With DFT (LDA), we obtain for L12 Pd$_3$Au (remark: doubtful) a D(E) averaged from about 0.4 eV below to about 0.4 eV above E$_F$ of 1.155 states/eV per atom.
Calculations on Pd6AlBBi in P-6 with DFT-PBEsol yield a D(E) averaged from about 0.4 eV below to about 0.4 eV above E$_F$ of 0.353 states/eV per atom.
With DFT-PBEsol, we obtain for Al$_2$Co in P-3m1, No. 164 a D(E) averaged from about 0.4 eV below to about 0.4 eV above E$_F$ of 0.638 states/eV per atom, a spin polarization around the Fermi energy of -12.66 % and a maximum spin magnetic moment on a single atom of 0.477 Bohr magnetons.
Calculations on TaNb$_2$V$_3$N$_6$ in P-6m2, No. 187 with RPBE yield a D(E) averaged from about 0.4 eV below to about 0.4 eV above E$_F$ of 0.192 states/eV per atom.
Calculations on neutral $\mathrm{V_{Ru}}$ in CsCl-type RuAl (32-atom cell) with optB88-vdW yield a D(E) averaged from about 0.4 eV below to about 0.4 eV above E$_F$ of 0.679 states/eV per atom.
With vdW-DF-cx, we obtain for $\mathrm{Sc_{V}}$ (site 2 of 2) in V$_3$CrO$_8$ in Cmmm, No. 65 (1 in 6) a D(E) averaged from about 0.4 eV below to about 0.4 eV above E$_F$ of 0.325 states/eV per atom, a spin polarization around the Fermi energy of 65.89 %, a total magnetic moment per cell of 7.994 Bohr magnetons and a maximum spin magnetic moment on a single atom of 2.175 Bohr magnetons.
Calculations on WSiC2 in R3m with DFT-r2SCAN yield a D(E) averaged from about 0.4 eV below to about 0.4 eV above E$_F$ of 0.373 states/eV per atom.
Calculations on Cu5NiAl2 in Pn-3m with DFT (LDA) yield a D(E) averaged from about 0.4 eV below to about 0.4 eV above E$_F$ of 0.370 states/eV per atom.